DFT results

crystal	symmetry	case	theory	result
Pb3Ti2O7	I4/mmm	on the lattice of Pb3Zr2O7	LAK	mean electron effective mass 0.95 electron masses
Hf2W5N7	C2/m, #12	-	PBE	formation energy -0.41 eV per atom